Computed values

Within r2SCAN, Cu self-diffusion along the coincidence interface of Cu(111) with Ti(0001) (commensurate 4:3 supercell, rotated 30°, with Ti strained -0.6%/-0.6%) (remark: this method missed its lab check; an idealized interface; may depend on the cell's width) is found to have a formation energy of the Cu self-interstitial of 1.90 eV.